Crystal & Space group & Theory & Bulk modulus [GPa] \\
\hline
monoclinic YCuSTe & No. 14 & HSE06 & 66 \\
tetragonal Ru₂PtGa₃ & No. 123 & PET-OMAD-S (machine-learned potential) & 196 \\
tetragonal MgYSn₂ & No. 139 & MACE-MPA-0 (machine-learned potential) & 49 \\
tetragonal Pt₅Ni₄ & No. 139 & PBEsol & 253 \\
orthorhombic VNi₃ & No. 59 & PET-OMat-S (machine-learned potential) & 204 \\
CuMnTe2 & P-4m2 & PBEsol & 56 \\
monoclinic MgAg₃ZnGa & No. 11 & PET-OMat-S (machine-learned potential) & 71 \\
orthorhombic Hf₅ZrC₃N₃ & No. 38 & MACE-MPA-0 (machine-learned potential) & 291 \\